Simulation summary

crystal, space group, system, theory, remark, "Eem (radiative h⁺ capture, initial charge 0) [eV]"
ordered Ga0.75Al0.25P, "P-43m, cubic", "Zr_Al defect, an ordered alloy", r2SCAN with HSE06 band edges, such peaks were too low in GaN; this method missed its lab check on levels, 1.36